Si-terminated bare CoSi₂(111) surface (outermost trilayer Si-Co-Si), C atom (in CH3; bonded to 3 H, and to Si of the surface) of reacted InMe3 (split into CH3In (on Co and Si), CH3 (on Co and Si) and CH3 (on Si)), surface concentration Γ = 0.91 nm⁻²; r2SCAN+rVV10 (remark: other products may be lower); bond distance R(C–H): 1.09 angstrom; adsorbate–substrate bond distance d(C–Si): 1.90 angstrom; height relative to the topmost heavy atom of the surface before adsorption: 1.9 angstrom
amorphous Ga-Zn oxide (Ga:Zn = 1:1), Ga atom (bonded to 4 O; 3.05 Å from the defect) at an O vacancy (charge +2; the missing O was bonded to 4 Zn; nearest metals Zn at 1.8 Å, Zn at 2.1 Å, Zn at 2.4 Å, Zn at 2.5 Å and Ga at 3.0 Å); r2SCAN meta-GGA (remark: not checked against measurements; a learned potential made the glass; without the cell's charged background, about 0.2 eV higher per unit of positive charge; with the core hole its sign may differ); Ga 1s binding energy shift in the initial-state approximation, relative to the Ga mean in the pristine film: 0.12 eV; initial-state chemical shift of the Ga 1s XPS binding energy from the same atom's defect-free value: -0.05 eV
amorphous SiOCN with 11% H (modelled as Si40O40N18C10H14), reaction Si-O + HCl → Si-Cl + H-O of one molecule with one Si-O bond, mean over 3 typical bonds; r2SCAN on r2SCAN+rVV10 geometries (remark: barely checked against measurements; the glass is a bond-switching model; probably about 0.2 eV too low, to judge by coupled cluster on molecules; many such bonds gave no path; at some sites the attacked bond doesn't fully break; at some sites a higher saddle may lie on the way); TS energy (relative to the isolated molecule and bare glass): 2.12 eV; activation energy relative to the molecule's lowest-energy state next to the bond: 2.02 eV
aqueous reaction H2O2 + H12OSi6 (SMILES O[SiH]1[SiH2][SiH2][SiH2][SiH2][SiH2]1) → H2O + H12O2Si6 (SMILES O[SiH]1O[SiH2][SiH2][SiH2][SiH2][SiH2]1), in pure water, 1 M undissociated molecules, continuum solvation only; PBE0-D3(BJ)/SMD//B3LYP-D4 (remark: checked against only a few measurements); free energy of reaction ΔGr (T = 25 °C): -488.3 kJ/mol
AlI₃* on Al-terminated Al₃Ti(110) precovered by N(CH₃)₂* at 3.6 nm⁻², slab cell with a surface area of 1.4 nm²; RPBE//rev-vdW-DF2 (remark: the same calculation in rev-vdW-DF2 missed its lab check on clean surfaces; the layer rearranges into a higher form than its reference, and a lower one may exist); E_ads (negative if bound): 0.72 eV
monoclinic Ga₂O₃, Se on the O site, charge +3, spin 1/2, on the O site with 3 Ga at a mean 1.91 Å, about C1 symmetry, nucleus: O with 3 Ga at 1.81 to 1.94 Å, 2.98 Å from the atom with the most spin; HSE06 hybrid DFT (remark: this charge is never the stable one); p-projected spin magnetization within the atom's PAW sphere: 0.027 electrons
the aqueous equilibrium [VO2(C3H4O4)(H2O)3]⁺ + C3H4O4 ⇌ [VO(C3H3O4)(C3H4O4)(OH)]⁺ + 3 H2O, ligand, in any protonation state: malonate; LC-ωPBE-D3(BJ)/SMD//B3LYP-D4 with no outer waters (remark: not checked against measurements, and ωB97M-V/SMD's mean absolute error on binding constants is 9.3 log units); logarithmic equilibrium constant log K at 25 °C: -0.4
ZrAl₃ (#139), (001) cleavage, DO₂₃ type, interplanar spacing at the cut 2.14 Å, one surface with 1 Al/cell in the top layer, the other with 2 Al/cell; r2SCAN meta-GGA; bonds cut per unit area of the cleavage plane: 50.0 per nm²; longitudinal modulus along the plane normal: 224 GPa
AlN, vacant N site adjacent to Y on the Al site, charge +3, atom: N with 3 Al at 1.87 to 1.88 Å and 1 Y at 2.14 Å, 2.1 Å from the defect; PBEsol ΔSCF on r2SCAN geometries (remark: such values missed their lab check); N 1s core-level binding energy shift from the defect-free crystal: 0.86 eV
Ge, As–vacancy pair (E center), total spin moment of 1 μB in the 0 charge state and 0 μB in the -1 charge state; DD-r2SCAN + one-dimensional multiphonon theory with HSE06 coupling (remark: the spin is unsure; depends on the cell's size; from an extrapolated curve; such values missed their lab check badly, and real capture can be far faster); hole-capture cross section of the -1 charge state at 300 K, direct multiphonon process: 2.2e-14 cm²
aqueous conversion of [Cu(C5H10NO2S)(H2O)3]⁺ (octahedral, doublet, ligand bound by 1 amine N, 1 carboxyl O and 1 thioether S) to [Cu(C5H10NO2S)(H2O)3]⁺ (square pyramidal, doublet, ligand bound by 1 amine N and 1 carboxyl O), ligand, in any protonation state: L-methioninate; ωB97M-V/SMD//B3LYP-D4 with 12 explicit outer waters and a learned potential's vibrations (remark: not checked against measurements; unsure by about 10 kJ/mol); change in standard Gibbs free energy at 25 °C: 29.0 kJ/mol
pristine monoclinic ZrO₂(1̄11), etch step *OH + *OH → *O + H2O(g) (H2O forming from OH and a neighbouring OH; once the site has reacted with 2 HF), 1.33 nm² slab cell; RPBE//r2SCAN+rVV10 (remark: not checked against measurements; other bonds change too; the initial surface may have a lower form); reaction energy to the separated products, at the best site found: 0.74 eV
CuAl₂ (#140), nickel atoms randomly occupying copper lattice sites, 6.2 defects per 100 lattice sites, i.e. 19% of the Cu sublattice; r2SCAN on PBEsol geometries; rough proportion of the projected density of states (PDOS) at the Fermi energy due to copper: 40 %; rough proportion of the projected density of states (PDOS) at the Fermi energy due to aluminum: 40 %; rough proportion of the projected density of states (PDOS) at the Fermi energy due to nickel: 20 %
α-cristobalite SiO2(101) with 4.9 single silanols per nm², Ru atom (in a molecule with no bond to the surface; bonded to 8 C) of intact adsorbed RuCpEt(CO)2, coverage 0.61 per nm²; PBEsol ΔSCF on r2SCAN+rVV10 geometries (remark: its lab check passed, but had no case like this; its calibration, in a metal, may not carry over; less sure for a transition metal in a compound); Ru 3d5/2 BE (vs. E_vac of the adsorbate-free surface, one-point calibration to experiment): 287.34 eV
NbSi2 (P6222), Rh migration by the vacancy mechanism, on Si's site, paired with a vacancy of Si; RPBE on r2SCAN geometries (remark: not checked against measurements; activation energies built on it missed their lab check); energy barrier for migration parallel to [001]: 1.06 eV; Em (3D), upper bound: 1.32 eV; highest saddle-point energy for solute jumps, relative to the most stable solute–vacancy pair: 1.06 eV
monoclinic HfO₂, Ca on the Hf site adjacent to C on the O site, charge state 0, S = 1, O site with 3 Hf neighbors at 2.08 Å on average, approximate C1 symmetry; DD-PBE0 on HSE06 geometries (remark: such values missed their lab check; not corrected for spin contamination); electron spin dipole-dipole part of the fine-structure parameter D: 16991 MHz; magnitude of the zero-field splitting parameter E (spin-spin contribution only): 161 MHz
Si–O bond cleavage in water of the SiON model cluster Si(NH₂)(OH)₂–OSiH₃ by two equivalents of HF, associative mechanism, 3 additional explicit waters, preformed etchant complex at 1 mol/L; LC-ωPBE-D3(BJ)/SMD//B3LYP-D4 (remark: this method missed its lab check); Gibbs energy ΔG at 25 °C of the third intermediate (an adduct) referenced to infinitely separated reactants: -19.9 kJ/mol; relative Gibbs energy of TS4 (Si-O bond breaking, 25 °C, separated reactants set to zero): -8.5 kJ/mol; Gibbs free energy change from the separated reactants to the product complex at 25 °C: -49.7 kJ/mol
Ta₂AlC (#194), Cl at a vacancy trap on the Ta sublattice, chlorine with 3 Al and 1 Ta in its coordination shell; r2SCAN meta-GGA; QTAIM atomic charge q(Cl): -1.08 e; chlorine atomic volume V from Bader partitioning: 20.6 Å3
ZrC (#225), interstitial B, B₂H₆ and H₂ partial pressures of 1 bar each, compound formation neglected; r2SCAN meta-GGA (remark: not checked against measurements); common logarithm of the equilibrium B-to-host atom ratio in solid solution at 100 °C: -27.9; common logarithm of the equilibrium B-to-host atom ratio in solid solution at 400 °C: -13.0; common logarithm of the equilibrium B-to-host atom ratio in solid solution at 800 °C: -5.9
B on Mo's site in amorphous Mo2C, mean over sites; r2SCAN meta-GGA (remark: not checked against measurements; a learned potential made the glass; sites were chosen for an easy hop of the host's atom); barrier to jump into a neighbouring Mo vacancy: 1.20 eV
elementary step Ru(CO)₅* → Ru(CO)₄* + CO* on Ru(0001) in the presence of 3.8 preadsorbed CO per nm², slab cell with a surface area of 1.59 nm²; optB88-vdW//rev-vdW-DF2 (remark: the same calculation in rev-vdW-DF2 missed its lab check on clean surfaces' barriers; a ligand is bound by another atom than usual; it may split as it lands; the saddle is mainly another motion than the bond's breaking; the top lies below the separated reactants or products); forward activation barrier from the adsorbed reactant: -0.10 eV
Si₄₄O₆₆ model of amorphous SiOₓ with x = 1.5, one NH3 molecule, most favorable site in one cell, center to nearest glass atom 2.34 Å before insertion, shortest contact after insertion 2.04 Å for N–Si; PBE0-D3(BJ) on r2SCAN+rVV10 geometries (remark: not checked against measurements; the glass is a bond-switching model); incorporation energy relative to the isolated gas species (negative if bound): -0.66 eV
HfZrO4 (Pc), Sc on Hf's site next to Si on Hf's site, polar orthorhombic phase, Hf and Zr in alternate (001) planes, charge 0, spin 1/2, about C1 symmetry, nucleus: Zr with 7 O at 2.04 to 2.34 Å, 3.53 Å from the atom with the most spin; DD-PBE0 on HSE06 geometries (remark: a lower, rearranged state exists; the isotropic part is numerically unsure by about 3 MHz; the isotropic part lacks core polarization); isotropic hyperfine parameter a for zirconium-91: 3.37 MHz
anatase TiO2 with 1 W for Ti and 2 N for O in 16 formula units, lowest arrangement found, stress-free, space group Pm; r2SCAN+rVV10 (remark: not checked against measurements); CN_eff(W): 5.1; greatest distance of any W atom from its ideal site: 0.26 angstrom; greatest distance of any O atom from its ideal site: 0.09 angstrom; greatest distance of any N atom from its ideal site: 0.14 angstrom